Calculated properties

## chalcopyrite copper indium telluride, In interstitial
r2SCAN+rVV10 with HSE06 band edges results
(3+/+) thermodynamic transition level above the valence band edge: 0.20 eV
(3+/+) thermodynamic transition level below the conduction band edge: 0.82 eV
(+/0) thermodynamic transition level above the valence band edge: 1.01 eV
donor ionization energy (+/0): 0.01 eV

## 2H-molybdenum disulfide, Cr in an interstitial position
r2SCAN+rVV10 with HSE06 band edges results
remark: further charges may be stable
(2+/+) thermodynamic transition level above the valence band edge: 0.21 eV
(2+/+) thermodynamic transition level below the conduction band edge: 1.27 eV

## Ge(TeO₃)₂ (P2₁/c, no. 14), Cr-for-Te substitution
DD-RSH-CAM results
(2+/+) thermodynamic transition level above the valence band edge: 0.17 eV

## AgIn2PSe2 (I-4m2), Cr on In's site
DD-RSH-CAM results
acceptor ionization energy (0/-): 0.57 eV
(0/-) thermodynamic transition level below the conduction band edge: 0.54 eV

## Sr₂Hf₃O₈ (C2/m, no. 12), Hf interstitial
r2SCAN with HSE06 band edges results
(-/2-) thermodynamic transition level above the valence band edge: 5.53 eV
(-/2-) thermodynamic transition level below the conduction band edge: 0.42 eV

## GeSi₂O₆ (C2/c, no. 15), Sb-for-Ge substitution
r2SCAN with HSE06 band edges results
(+/0) thermodynamic transition level above the valence band edge: 3.43 eV
donor ionization energy (+/0): 3.20 eV
acceptor ionization energy (0/-): 4.15 eV
(0/-) thermodynamic transition level below the conduction band edge: 2.48 eV

## α-quartz silica, Al-for-Si substitution next to a C-for-O substitution
DFT-r2SCAN results
remark: Al_Si–C_O(+3) may not be converged
(3+/+) thermodynamic transition level above the valence band edge: 1.20 eV

## diamond cubic silicon (Fd3̄m, no. 227), Ga substitutional next to a Sn substitutional
DFT-r2SCAN results
acceptor ionization energy (0/-): 0.09 eV

## In₄As₃P (Pmm2, no. 25), vacancy on the In sublattice, 1a site at (0, 0, 0)
DFT-HSE06 results
(3+/+) thermodynamic transition level above the valence band edge: 0.17 eV
(3+/+) thermodynamic transition level below the conduction band edge: 0.46 eV
(+/0) thermodynamic transition level above the valence band edge: 0.64 eV
donor ionization energy (+/0): 0.00 eV

## B₆As (boron subarsenide) (R3̄m, no. 166), S-for-As substitution
DFT-HSE06 results
(+/0) thermodynamic transition level above the valence band edge: 1.96 eV
donor ionization energy (+/0): 1.44 eV
acceptor ionization energy (0/-): 3.03 eV
(0/-) thermodynamic transition level below the conduction band edge: 0.37 eV

## SrMgSi (Pnma, no. 62), N-for-Si substitution
DFT-HSE06 results
(+/0) thermodynamic transition level above the valence band edge: 0.23 eV
donor ionization energy (+/0): 0.12 eV

## monoclinic ZrO2 (P21/c), Ca on Zr's site next to N on O's site
DFT-HSE06 results
remark: Ca_Zr–N_O(+5) may not be converged
(5+/3+) thermodynamic transition level above the valence band edge: 0.54 eV
(5+/3+) thermodynamic transition level below the conduction band edge: 4.75 eV

## AgMg₂InS₄ (I4̄2m, no. 121), vacancy on the Mg sublattice
DFT-HSE06 results
remark: further charges may be stable
(2+/0) thermodynamic transition level above the valence band edge: 0.71 eV
(2+/0) thermodynamic transition level below the conduction band edge: 2.11 eV

## cubic boron phosphide, P interstitial
DFT-HSE06 results
(+/0) thermodynamic transition level above the valence band edge: 0.57 eV
donor ionization energy (+/0): 1.39 eV
acceptor ionization energy (0/-): 1.15 eV
(0/-) thermodynamic transition level below the conduction band edge: 0.81 eV

## SrMgSbF (P4/nmm, no. 129), vacancy on the Sb sublattice
DD-RSH-CAM results
(2+/+) thermodynamic transition level above the valence band edge: 0.38 eV
(2+/+) thermodynamic transition level below the conduction band edge: 1.60 eV
(+/0) thermodynamic transition level above the valence band edge: 1.71 eV
donor ionization energy (+/0): 0.27 eV

## wakefieldite (yttrium orthovanadate), vanadium antisite on the Y site
DFT-HSE06 results
(2+/+) thermodynamic transition level above the valence band edge: 0.98 eV
(2+/+) thermodynamic transition level below the conduction band edge: 3.59 eV
(+/0) thermodynamic transition level above the valence band edge: 1.71 eV
donor ionization energy (+/0): 2.86 eV
acceptor ionization energy (0/-): 3.78 eV
(0/-) thermodynamic transition level below the conduction band edge: 0.79 eV

## wurtzite BeO (P63mc), Li on Be's site next to Li on Be's site
DFT-r2SCAN results
remark: the host may rearrange around Li_Be–Li_Be(+1)
(+/0) thermodynamic transition level above the valence band edge: -0.17 eV

## BaZnO₂ (barium zincate) (P3₁21, no. 152), La-for-Ba substitution
r2SCAN with HSE06 band edges results
remark: further charges may be stable
(+/0) thermodynamic transition level above the valence band edge: 3.91 eV
donor ionization energy (+/0): 0.03 eV

## Mg3WO6 (R-3), W on Mg's site
r2SCAN with HSE06 band edges results
remark: further charges may be stable
(2+/+) thermodynamic transition level above the valence band edge: 3.72 eV
(2+/+) thermodynamic transition level below the conduction band edge: 1.09 eV
(+/0) thermodynamic transition level above the valence band edge: 4.04 eV
donor ionization energy (+/0): 0.77 eV
acceptor ionization energy (0/-): 4.56 eV
(0/-) thermodynamic transition level below the conduction band edge: 0.25 eV

## β-gallium oxide, oxygen divacancy
DFT-r2SCAN results
remark: v_O–v_O(+4) is lower with its parts further apart
(4+/2+) thermodynamic transition level above the valence band edge: 0.97 eV

## double perovskite Ba₂CaTeO₆, vacancy on the Te sublattice
DD-RSH-CAM results
(4+/3+) thermodynamic transition level above the valence band edge: 1.40 eV
(4+/3+) thermodynamic transition level below the conduction band edge: 5.49 eV

## GeNb₂Te₄ (P2₁/c, no. 14), As-for-Te substitution, site multiplicity 4, Wyckoff letter e, coordinates 0.06 0.01 0.38
DFT-HSE06 results
acceptor ionization energy (0/-): 0.03 eV
(0/-) thermodynamic transition level below the conduction band edge: 0.21 eV

## rock-salt cadmium sulfide, Ni-for-Cd substitution
DFT-HSE06 results
(+/0) thermodynamic transition level above the valence band edge: 0.27 eV
donor ionization energy (+/0): 0.97 eV

## double perovskite strontium yttrium tantalate, W-for-Ta substitution
r2SCAN with HSE06 band edges results
remark: further charges may be stable
(+/0) thermodynamic transition level above the valence band edge: 4.21 eV
donor ionization energy (+/0): 1.27 eV
acceptor ionization energy (0/-): 4.70 eV
(0/-) thermodynamic transition level below the conduction band edge: 0.78 eV
(-/2-) thermodynamic transition level above the valence band edge: 5.22 eV
(-/2-) thermodynamic transition level below the conduction band edge: 0.25 eV